Simulation summary

1. B7AsP6 (space group C2, No. 5), hydrogen at an interstitial site: the study of a defect (r2SCAN, against HSE06's band edges) defect's formation energy in mid-gap, under the growth that favours it 3.18 eV
2. AcMg3Sb3 (space group R-3, No. 148), zinc substitutional on actinium: the study of a defect (r2SCAN+rVV10, against HSE06's band edges) defect's formation energy in mid-gap, under the growth that favours it 1.40 eV